First-principles data

TASK on r2SCAN geometries run on Al-doped Si3Ge (P-4m2, 1.04% of Si sites substituted, 3.8×10²⁰ cm⁻³), ordered alloy, periodic array of neutral dopants, site beside 2 Si and 2 Ge, at the undoped r2SCAN lattice, site symmetry mm2, no spin-orbit coupling (remark: not checked against measurements; another form is close in energy, and other methods may prefer it) finished: Fermi-surface band velocity as a fraction of the undoped band's, corrected for folding by the dopant superlattice = 0.97, Bloch character of the unfolded band at the Fermi energy = 92 %, fraction of the band's weight on aluminum at the Fermi surface = 2.0 %, projected weight of the undoped band on the atom to be replaced, at the Fermi surface = 0.7 %
HSE06 on r2SCAN geometries run on SnO2 (P42/mnm) at a substitutional Ta doping level of 8.6×10²⁰/cm³ (3.12% of Sn positions), periodically doped with neutral impurities, r2SCAN cell parameters from before doping, excluding SOC (remark: not checked against measurements) finished: Fermi-surface band velocity as a fraction of the undoped band's, corrected for folding by the dopant superlattice = 0.99, Bloch character of the unfolded band at the Fermi energy = 97 %, fraction of the band's weight on tantalum at the Fermi surface = 0.4 %, projected weight of the undoped band on the atom to be replaced, at the Fermi surface = 1.8 %
LAK on r2SCAN geometries run on cubic SiC (3C, F-43m) with 6.25% of the silicon atoms replaced by tellurium (3.0×10²¹ cm⁻³), periodically doped with neutral impurities, r2SCAN cell parameters from before doping, excluding SOC (remark: not checked against measurements) finished: Fermi-surface band velocity as a fraction of the undoped band's, corrected for folding by the dopant superlattice = 0.96, Bloch character of the unfolded band at the Fermi energy = 93 %, fraction of the band's weight on tellurium at the Fermi surface = 23 %, projected weight of the undoped band on the atom to be replaced, at the Fermi surface = 5.0 %
LAK on r2SCAN geometries run on cubic SiC (3C, F-43m) with 6.25% of the silicon atoms replaced by gallium (3.0×10²¹ cm⁻³), periodically doped with neutral impurities, r2SCAN cell parameters from before doping, excluding SOC (remark: not checked against measurements; the mass is rough, as the band is strongly mixed) finished: Fermi-surface band velocity as a fraction of the undoped band's, corrected for folding by the dopant superlattice = 0.96
TASK on r2SCAN geometries run on monoclinic β-Ga2O3 (C2/m) with 4.17% of the Ga atoms replaced by Mo (1.6×10²¹ cm⁻³), periodically repeated neutral dopants, site with 6 O neighbors, r2SCAN lattice constants of the pristine host, no SOC (remark: not checked against measurements) finished: v_doped/v_undoped (conduction band velocity, supercell folding corrected, at the filling level for one electron per dopant) = 0.98, spectral weight of the unfolded conduction band at the level corresponding to one electron per dopant = 96 %, molybdenum admixture in the conduction band at the level reached if each dopant gave one electron = 0.8 %, site-projected conduction-band weight (replaced atom, before doping, at the level reached with one electron per dopant) = 2.1 %
LAK on r2SCAN geometries run on diamond (Fd-3m) with N on 1.56% of the C sites (2.8×10²¹ cm⁻³), periodic array of neutral dopants, at the undoped r2SCAN lattice, site symmetry 3m, no spin-orbit coupling (remark: not checked against measurements) finished: v_doped/v_undoped (conduction band velocity, supercell folding corrected, at the filling level for one electron per dopant) = 1.09, spectral weight of the unfolded conduction band at the level corresponding to one electron per dopant = 77 %, nitrogen admixture in the conduction band at the level reached if each dopant gave one electron = 3.1 %, site-projected conduction-band weight (replaced atom, before doping, at the level reached with one electron per dopant) = 1.6 %
LAK on r2SCAN geometries run on GaAs:Cd (F-43m, N_Cd = 8.1×10²⁰ cm⁻³, 3.7% of Ga sites), periodically doped with neutral impurities, r2SCAN cell parameters from before doping, excluding SOC (remark: not checked against measurements) finished: Fermi-surface band velocity as a fraction of the undoped band's, corrected for folding by the dopant superlattice = 0.96, Bloch character of the unfolded band at the Fermi energy = 81 %, fraction of the band's weight on cadmium at the Fermi surface = 5.8 %, projected weight of the undoped band on the atom to be replaced, at the Fermi surface = 1.1 %
TASK on r2SCAN geometries run on heavily doped Si (Fd-3m) with Ge substituting for 1.56% of the host atoms (7.7×10²⁰ cm⁻³), periodically doped with neutral impurities, r2SCAN cell parameters from before doping, excluding SOC (remark: not checked against measurements) finished: v_doped/v_undoped (conduction band velocity, supercell folding corrected, at the filling level for one electron per dopant) = 1, spectral weight of the unfolded conduction band at the level corresponding to one electron per dopant = 98 %, germanium admixture in the conduction band at the level reached if each dopant gave one electron = 2.0 %, site-projected conduction-band weight (replaced atom, before doping, at the level reached with one electron per dopant) = 1.6 %
TASK on r2SCAN geometries run on SnO2:As (P42/mnm, 6.25% of the Sn sublattice, [As] = 1.7×10²¹ cm⁻³), periodically doped with neutral impurities, r2SCAN cell parameters from before doping, excluding SOC (remark: not checked against measurements; the mass is rough, as the band is strongly mixed) finished: Fermi-surface band velocity as a fraction of the undoped band's, corrected for folding by the dopant superlattice = 0.96
TASK on r2SCAN geometries run on β-Ga2O3 (C2/m) with F on 2.78% of the O sites (1.6×10²¹ cm⁻³), periodic array of neutral dopants, site beside 3 Ga (1 of them tetrahedral), at the undoped r2SCAN lattice, site symmetry m, no spin-orbit coupling (remark: not checked against measurements; another form is close in energy, and other methods may prefer it) finished: Fermi-surface band velocity as a fraction of the undoped band's, corrected for folding by the dopant superlattice = 1, Bloch character of the unfolded band at the Fermi energy = 98 %, fraction of the band's weight on fluorine at the Fermi surface = 1.1 %, projected weight of the undoped band on the atom to be replaced, at the Fermi surface = 1.4 %
TASK on r2SCAN geometries run on heavily doped Ge (Fd-3m) with Sn substituting for 1.56% of the host atoms (6.8×10²⁰ cm⁻³), neutral dopants on a regular lattice, r2SCAN cell of the dopant-free crystal, SOC off, L valley used for the CBM (remark: not checked against measurements) finished: v_doped/v_undoped (conduction band velocity, supercell folding corrected, at the filling level for one electron per dopant) = 1, spectral weight of the unfolded conduction band at the level corresponding to one electron per dopant = 97 %, tin admixture in the conduction band at the level reached if each dopant gave one electron = 0.8 %, site-projected conduction-band weight (replaced atom, before doping, at the level reached with one electron per dopant) = 1.6 %
LAK on r2SCAN geometries run on monoclinic β-Ga2O3 (C2/m) with 8.33% of the Ga atoms replaced by In (3.2×10²¹ cm⁻³), periodically repeated neutral dopants, site with 6 O neighbors, r2SCAN lattice constants of the pristine host, no SOC (remark: not checked against measurements) finished: v_doped/v_undoped (conduction band velocity, supercell folding corrected, at the filling level for one electron per dopant) = 1, spectral weight of the unfolded conduction band at the level corresponding to one electron per dopant = 98 %, indium admixture in the conduction band at the level reached if each dopant gave one electron = 6.2 %, site-projected conduction-band weight (replaced atom, before doping, at the level reached with one electron per dopant) = 4.0 %